Calculated properties

Q: What does rev-vdW-DF2 give for OOH adsorbed on O-precovered Ru(0001) with 11.8 O atoms per nm² (lateral cell area: 1.02 nm²) (remark: an adsorbed state may be short-lived)?
A: The closest O(ads)–Ru(surf) contact is 2.08 Å, the r(O–O) within the adsorbate is 1.50 Å and the d(O–H) in the adsorbate is 0.98 Å.